Crystal & Symmetry & Theory & Formation energy [eV per atom] \\
\hline
Sc-Zr-Co compound ScZr2Co & Pnma & DFT (r2SCAN) & -0.11 \\
Rh2Ir5Sn6Po2 & P-3m1 & DFT (r2SCAN) & -0.27 \\
zirconium nickel silicide Zr3Ni2Si3 & Pnma & DFT (r2SCAN) & -0.77 \\
Ca2Ag2Bi2Ge2(OH)2S7 & P2_1/m & r²SCAN+rVV10 & -0.94 \\